Formula & Symmetry & System & Method & Result \\
\hline
HfZrTi2N4 & R3m & +3% biaxial strain in the (0001) plane, other dimensions held & PBE & density of electronic states g(E) within roughly 0.2 eV on either side of the Fermi level 0.384 states/eV per atom; E$_{strain}$ 33.37 meV/atom; average in-plane stress (tensile positive) 15.71 GPa \\
Fe5CoNi4 & C2/m & +2.25% shear strain between [010] and [001] & PBE & density of electronic states g(E) within roughly 0.2 eV on either side of the Fermi level 0.788 states/eV per atom; spin polarisation near the Fermi level -54.84 %; highest spin magnetic moment among all atomic sites 2.636 Bohr magnetons; E$_{strain}$ 2.276 meV/atom; shear stress τ 2.860 GPa \\
Ca$_{3}$Hf$_{3}$Al$_{2}$C$_{2}$ & P$\bar{4}$m2 & - & PBE & density of electronic states g(E) within roughly 0.2 eV on either side of the Fermi level 0.340 states/eV per atom \\
PdSe$_{2}$ & P6$_{3}$/mmc & - & LDA & density of electronic states g(E) within roughly 0.2 eV on either side of the Fermi level 0.514 states/eV per atom; structural energy difference relative to the Pbca form 230.6 meV/atom \\
GeSi$_{3}$C$_{3}$Sn & Cm & - & LDA & density of electronic states g(E) within roughly 0.2 eV on either side of the Fermi level 0.097 states/eV per atom \\
RhNiCu & I4mm & - & rSCAN & density of electronic states g(E) within roughly 0.2 eV on either side of the Fermi level 0.937 states/eV per atom; mean Fermi speed 3.575 10⁵ m/s; spin polarisation near the Fermi level -58.29 %; highest spin magnetic moment among all atomic sites 0.835 Bohr magnetons \\
FeB-type HfSi & Pnma & (001) plane strained biaxially by +1.5% & PBEsol & density of electronic states g(E) within roughly 0.2 eV on either side of the Fermi level 0.223 states/eV per atom; average in-plane stress (tensile positive) 4.695 GPa \\
TiReS$_{3}$Te & P3m1 & - & LDA & density of electronic states g(E) within roughly 0.2 eV on either side of the Fermi level 0.827 states/eV per atom \\